Simulation summary

| crystal | space group | case | method | result |
|---|---|---|---|---|
| cubic Ni$_4$TiHf | F-43m, #216 | Pt replacing Ni, 1 out of 16 | r2SCAN+rVV10 | DOS near E$_F$ (about ±0.4 eV) 0.958 states/eV per atom |
| In4GaN5 | Imm2 | (100) surface, 6.9 Å film | HSE06 hybrid DFT | mean NN distance 2.016 Å; film thickness (nucleus to nucleus) 5.414 Å; closest atom–atom distance 1.848 Å |
| Hf4Ni4Al2SbAs | I-4 | - | PET-OMat-S (machine-learned potential) | transverse wave speed c$_T$ in a polycrystalline solid 2.938 km s⁻¹; elastic Debye temperature θ$_D$ 374.4 K |
| monoclinic Pt$_2$SnO$_6$ | C2/m, #12 | sheet, 2-layer slab | r2SCAN+D3(BJ) | hole conductivity effective mass (directional harmonic mean) 2.119 m_0 |
| tetragonal Zn$_4$VTi | P4/mmm, #123 | (110) facet, 3.8 Å slab | GGA-PBEsol | work function Φ 4.3 eV |
| MnRh2Al | Fm-3m | (110) surface, 4.2 Å film | HISS | DOS near E$_F$ (about ±0.2 eV) 0.283 states/eV per atom; highest spin moment of any atom 4.453 Bohr magnetons |
| rhombohedral InYSe$_2$ | R3m, #160 | - | PET-OMat-S (machine-learned potential) | Hill-averaged shear modulus G$_H$ 18.10 GPa; isotropic Young's modulus in the Voigt–Reuss–Hill (VRH) scheme 46.50 GPa; Poisson's ratio (Voigt–Reuss–Hill average) 0.284; longitudinal acoustic velocity (polycrystalline average) 3.413 km s⁻¹; transverse wave speed c$_T$ in a polycrystalline solid 1.873 km s⁻¹; elastic Debye temperature θ$_D$ 202.1 K |
| tetragonal Rb$_2$TeO$_2$F$_4$ | I4/m, #87 | (101) facet, 10.2 Å slab | r2SCAN meta-GGA | ionization potential 6.7 eV |
| orthorhombic CoZrGe | Pnma, #62 | - | r2SCAN meta-GGA | length of lattice vector a 6.543 Å; b-axis length 3.924 Å; unit-cell edge length c 7.171 Å; mass density 8.038 g/cm^3; mean NN distance 2.502 Å; closest atom–atom distance 2.388 Å |
| hexagonal Sc$_2$La$_3$Ge$_3$ | P6$_3$/mcm, #193 | - | r2SCAN meta-GGA | length of lattice vector a 8.725 Å; unit-cell edge length c 6.348 Å |
| SrPdCuAsSb | P4/nmm | (100) surface, 9.0 Å film | GGA-PBEsol | E$_{surf}$ 0.8 J m-2 |
| tetragonal CuAu$_5$Mn | P4/mmm, #123 | neutral C in an interstitial position, 28-atom supercell, referenced to the pure elements | r2SCAN meta-GGA | defect formation energy 3.6 eV |